{"formula": "orthorhombic AuSnIrS3", "sg": "Cmcm, #63", "xc": "r2SCAN meta-GGA", "band center ε_5d − E_F of occupied Ir states [eV]": -3.09, "n(S 3p) per atom summed over filled states": 4.5, "band center ε_3p − E_F of occupied S states [eV]": -3.95}
{"formula": "monoclinic C13H15ClN2O6", "sg": "P21, #4", "xc": "r2SCAN+rVV10", "conduction-band density-of-states effective mass [m_e]": 4.2, "conduction band effective density of states N_c at 300 K [per cm³]": 2.2e+20, "ΔE to next CB [eV]": 0.11, "hole DOS mass m_dh [m_e]": 16, "hole effective density of states (Nv) at 300 K [per cm³]": 1.6e+21, "energy offset between the first and second valence bands [eV]": 0.00}
{"formula": "rhombohedral AgZn2Al2", "sg": "R-3m, #166", "xc": "r2SCAN meta-GGA", "volume [Å³ per atom]": 15.6}
{"formula": "hexagonal Ca2PdGe3", "sg": "P6/mmm, #191", "xc": "r2SCAN meta-GGA", "E_f [eV per atom]": -0.75}